Simulation summary

formula, case, functional, remark, "adsorption energy, defined as E(adsorbate/surface) − E(surface) − E(free adsorbate) [eV]"
"PH3 on the monoclinic HfO2(-111) facet, hydroxylated with 2.3 terminal and 2.3 bridging OH per nm² and carrying 2.3 H2O per nm²", "molecular adsorption, coverage 0.76 nm⁻²", RPBE-D3//r2SCAN+rVV10, not checked against measurements, -0.54